Computed values

formula, case, theory, remark, Hf(film)–Hf(electrode) contacts per unit interface area [per nm²], shortest interatomic distance between hafnium in the film and hafnium in the electrode [angstrom], mean interatomic distance for film–electrode Hf···Hf contacts [angstrom]
shorted metal-ferroelectric-metal structure of Pca2_1 Hf0.5Zr0.5O2(001) with Hf(0001) as top and bottom electrodes, "8 cation planes thick, ordered alloy, hcp Hf strained to fit the film, abrupt single-domain model, polarization counted from cubic fluorite, at the interface that the polarization points toward", r2SCAN+rVV10, not checked against measurements; the electrode is strained by up to 5.1%, 15.1, 2.99, 3.45